First-principles data

According to DFT-r2SCAN, Ca2Ni3RhGe4 (P-4m2, no. 115) has a formation energy from the elements of -0.61 eV per atom.
At the r²SCAN+rVV10 level, ordered SnSe0.5S1.5 (P-1, no. 2) shows a DOS effective mass m*_DOS (holes) of 4.5 mₑ, a NV (300 K) of 2.4e+20 per cm³ and a splitting of the top two valence bands of 0.04 eV.
At the DFT-r2SCAN level, Nb2Pd9Te (P4/mmm, no. 123) shows a ratio of absorption cross-section to particle volume for a small sphere suspended in water at wavelengths of 400 to 700 nm of 9.5 μm²/μm³ and a ratio of absorption cross-section to particle volume for a small sphere suspended in water at wavelengths of 700 to 1350 nm of 3.0 μm²/μm³.
According to DFT-r2SCAN, CaLaCu2Si2 (P-3m1, no. 164) has an ε1 at 633 nm of -1.6 and an ε″(633 nm) of 11.